Simulation summary

TaRb2FrTe4 in P-42c, P222 site ordering, fraction of unlike pairs = 33%
functional: optPBE-vdW
hole conductivity effective mass (directional harmonic mean): 1.008 m₀

C4F6 in R-3m, at 1.5 GPa
functional: HSE06+D3
remark: doubtful
hole conductivity effective mass (directional harmonic mean): 7.912 m₀

BiAlB2O6 in C2
functional: LDA
remark: doubtful
hole conductivity effective mass (directional harmonic mean): 1.922 m₀

LuBa2O3F in P4/nmm
functional: PBEsol
hole conductivity effective mass (directional harmonic mean): 1.373 m₀

Al3Tl2In2P7 in R3m
functional: r²SCAN
hole conductivity effective mass (directional harmonic mean): 0.167 m₀

ordered In0.4Al0.6P in R3m, +1.5% equibiaxial strain in (10-10)
functional: PBEsol
hole conductivity effective mass (directional harmonic mean): 0.288 m₀
E_strain: 4.534 meV per atom
⟨σ∥⟩ (tension positive): 2.158 GPa

BaSrSbCl in R3m
functional: PBEsol+D3(BJ)
hole conductivity effective mass (directional harmonic mean): 0.475 m₀

orthorhombic mercuric oxide
functional: optB88-vdW
remark: doubtful
hole conductivity effective mass (directional harmonic mean): 1.266 m₀

β-acetonitrile (C2H3N) in Cmc21, at 1 GPa
functional: r2SCAN+D3(BJ)
hole conductivity effective mass (directional harmonic mean): 1.617 m₀

indium monosulfide in Pnnm, strained +4.5% in shear between [010] and [001]
functional: PBEsol
hole conductivity effective mass (directional harmonic mean): 0.320 m₀
E_strain: 3.226 meV per atom
shear stress component: 0.997 GPa

ordered AgInS0.5Te1.5 in C2
functional: TASK
hole conductivity effective mass (directional harmonic mean): 0.290 m₀

chalcopyrite zinc silicon phosphide in I-42d, -0.8% equibiaxial strain in (001)
functional: mBJ
hole conductivity effective mass (directional harmonic mean): 0.484 m₀
measured: unstrained ZnSiP2 (I-42d): hole mass 0.4 m_e (300 K, Hall effect)

SiO2 in I4/m
functional: r²SCAN
remark: doubtful
hole conductivity effective mass (directional harmonic mean): 3.405 m₀

Ga2MgSe2S2 in C2, with the lattice vectors of MgAl2Se2S2
functional: HSE06
remark: doubtful
hole conductivity effective mass (directional harmonic mean): 0.607 m₀

ordered In0.875Ga0.125Se0.5S0.5 in P3m1, +0.75% uniaxial deformation along [0001]
functional: rev-vdW-DF2
hole conductivity effective mass (directional harmonic mean): 0.208 m₀
E_strain: 0.113 meV per atom
applied uniaxial stress (σ > 0 for tension): 0.231 GPa

Ag2BeSiTe3S in P1
functional: rSCAN
hole conductivity effective mass (directional harmonic mean): 0.280 m₀

ordered Sr0.5Ca0.5PdO3 in Amm2, -2.4% uniaxial deformation along [010]
functional: TASK
hole conductivity effective mass (directional harmonic mean): 2.094 m₀

Sc2H2IBr3 in P3m1
functional: LDA
hole conductivity effective mass (directional harmonic mean): 1.542 m₀

C14H12Cl6Si2 in P-1, at 0.5 GPa
functional: HSE06+D3
remark: doubtful
hole conductivity effective mass (directional harmonic mean): 4.668 m₀

lithium hexafluorostannate in R3, with the lattice vectors of Li2PbF6
functional: PBEsol+D3
remark: doubtful
hole conductivity effective mass (directional harmonic mean): 7.620 m₀

NaLiBeGeSe4 in I-4, +1% uniaxial strain along [001], other dimensions held
functional: revTPSS
hole conductivity effective mass (directional harmonic mean): 0.651 m₀
E_strain: 0.139 meV per atom
applied uniaxial stress (σ > 0 for tension): 0.313 GPa

C16H8Se3 in P212121
functional: rVV10
hole conductivity effective mass (directional harmonic mean): 3.517 m₀

strontium hexafluorozirconate in R-3
functional: PBEsol
remark: doubtful
hole conductivity effective mass (directional harmonic mean): 6.077 m₀

C4H9NO2Se in P-1
functional: rVV10
hole conductivity effective mass (directional harmonic mean): 2.421 m₀